| compound | space group | functional | remark | highest Γ-point phonon frequency [cm-1] |
|---|---|---|---|---|
| tetragonal La-Ag-Al compound LaAgAl2 | P4/nmm | PET-OMAD-S (machine-learned potential) | without LO-TO splitting | 243 |
| cubic Li-Au-Ga compound Li2AuGa | F-43m | PBEsol | without LO-TO splitting | 402 |